Computed values

* ferroelectric orthorhombic HfO2, complex of a La dopant on a Hf site and a La dopant on a Hf site (La_Hf–La_Hf), in its lowest form at each charge: DFT-HSE06 (remark: the pair may not be bound; not checked against measurements) lowest principal value of the elastic dipole (positive if it expands the crystal) (charge -2, Fermi level at the valence band top) 32.9 eV, middle principal value of the elastic dipole (positive if it expands the crystal) (charge -2, Fermi level at the valence band top) 38.2 eV, highest principal value of the elastic dipole (positive if it expands the crystal) (charge -2, Fermi level at the valence band top) 52.6 eV